AuGaBrI3 (P1), sheet, 2 layers | HSEsol | calculated bandgap energy: 2.79 eV
magnesium sulphide (MgS) (Cm, #8) | r2SCAN | calculated bandgap energy: 4.16 eV
CoGdSi$_{3}$ (Fmm2, #42) | PBEsol+U | calculated bandgap energy: 0.00 eV
MoV$_{2}$Si (Ama2, #40), (110) slab, 3.8-Å-thick slab | r2SCAN+D3(BJ) | calculated bandgap energy: 0.00 eV
Zn$_{6}$S$_{5}$Se (C222, #21) | r2SCAN+D3(BJ)-ATM | calculated bandgap energy: 2.57 eV
Sn$_{2}$Zn$_{2}$Ca (I4/mmm, #139), (100) slab, 4.5-Å-thick slab | WC | calculated bandgap energy: 0.00 eV
Pd8Au2Te (C2/m) | HSE06 | calculated bandgap energy: 0.00 eV
GaNbZr (P4/nmm, #129), (100) slab, 7.6-Å-thick slab | HSE06 | calculated bandgap energy: 0.00 eV
GaZnCuSe$_{3}$ (Cm, #8), (010) slab, 4.0-Å-thick slab | HSE06 | calculated bandgap energy: 2.65 eV
VTaB$_{4}$ (P6/mmm, #191), (11$\bar{2}$0) slab, 9.1-Å-thick slab | PBEsol | calculated bandgap energy: 0.00 eV
CuHf$_{2}$Ge, (010) thin film, approximately 8 Å thick, indexed in the ordered unit cell, with Ni on the outermost Cu sites | PBEsol | calculated bandgap energy: 0.00 eV
DyAl (Pm-3m), (110) surface, 5.0 Å film | r2SCAN | calculated bandgap energy: 0.00 eV
CoNi2Zn (R-3m), (10-10) surface, 3.6 Å film | HSE06 | calculated bandgap energy: 0.00 eV
Bi$_{2}$SnHg (Fm$\bar{3}$m, #225), (110) slab, 5.4-Å-thick slab | HSE06 | calculated bandgap energy: 0.00 eV
Fe$_{2}$VNb (P4/mmm, #123), (110) slab, 7.9-Å-thick slab | r2SCAN (remark: doubtful) | calculated bandgap energy: 0.00 eV
Ni$_{5}$Fe$_{4}$ (I4/mmm, #139), (100) slab, 3.8-Å-thick slab | PBEsol+DMFT | calculated bandgap energy: 0.00 eV
Rh3Zn2Sb (P-3m1), (11-20) surface, 4.3 Å film | HSE06 | calculated bandgap energy: 0.00 eV
ordered Mg$_{0.5}$Zn$_{0.5}$La (Fm$\bar{3}$m, #225), (110) slab, 8.0-Å-thick slab | HSE06 | calculated bandgap energy: 0.00 eV
Ga$_{2}$ZnAu$_{2}$La (P$\bar{3}$m1, #164), (11$\bar{2}$0) slab, 6.6-Å-thick slab | HSEsol | calculated bandgap energy: 0.00 eV
PtGeS (Pca2$_{1}$, #29), (010) slab, 11.8-Å-thick slab | HSE06 | calculated bandgap energy: 1.46 eV
InZnScY (F$\bar{4}$3m, #216) | HSE12s | calculated bandgap energy: 0.00 eV
La$_{2}$H$_{4}$BrCl (P2/m, #10) | r2SCANh | calculated bandgap energy: 3.29 eV
In$_{4}$Fe$_{3}$ (C2/m, #12) | HSE06 | calculated bandgap energy: 0.00 eV
Cu$_{2}$AgPt (I4/mmm, #139), (100) slab, 4.0-Å-thick slab | HSE03 | calculated bandgap energy: 0.00 eV